According to r2SCAN, MgAl<sub>2</sub>O<sub>4</sub> [#63] (+1.5% uniaxial strain along [100]) has a longest O–neighbour distance in the first coordination sphere of 2.022 Å and an average transverse strain of -0.180 %.
At the r2SCAN level, Ca<sub>2</sub>V<sub>2</sub>O<sub>7</sub> [#2] (-1% biaxial strain in the (001) plane) shows a longest O–neighbour distance in the first coordination sphere of 1.873 Å and a lattice strain Δd/d<sub>0</sub> of the (001) planes of 0.671 %.
According to r2SCAN, YNbO<sub>4</sub> [#13] (at 5 GPa) has a longest O–neighbour distance in the first coordination sphere of 1.950 Å and a dilatation ΔV/V of -2.926 %.
At the r2SCAN level, La<sub>2</sub>SeO<sub>5</sub> [#39] (at 2 GPa) shows a longest O–neighbour distance in the first coordination sphere of 2.376 Å and a dilatation ΔV/V of -3.052 %.
At the r2SCAN level, monoclinic AlNbO<sub>4</sub> [#12] (+2% biaxial strain in the (001) plane) shows a longest O–neighbour distance in the first coordination sphere of 2.193 Å and a lattice strain Δd/d<sub>0</sub> of the (001) planes of -1.127 %.
According to HSE06, Sr<sub>2</sub>CrNbO<sub>6</sub> [#12] (at 4 GPa) (remark: not the ground state) has a longest O–neighbour distance in the first coordination sphere of 1.961 Å and a dilatation ΔV/V of -2.107 %.
According to r2SCAN, HfO2 [Pca21] (+0.5% uniaxial strain along [100]) has a longest O–neighbour distance in the first coordination sphere of 2.256 Å and an average transverse strain of -0.115 %.
At the r2SCAN level, SiO<sub>2</sub> [#20] (+3% uniaxial strain along [001]) shows a longest O–neighbour distance in the first coordination sphere of 1.613 Å and an average transverse strain of 0.057 %.